Computed values

1. rhombohedral lanthanum aluminium oxide (R-3c, rhombohedral), Ru_{i}: r2SCAN meta-GGA shortest Ru–O bond length, q = +6 1.83 Å, shortest Ru–O bond length, q = +5 1.86 Å, shortest Ru–O bond length, q = +4 1.89 Å, shortest Ru–O bond length, q = +3 1.90 Å, shortest Ru–O bond length, q = +2 1.92 Å, shortest Ru–O bond length, q = +1 2.02 Å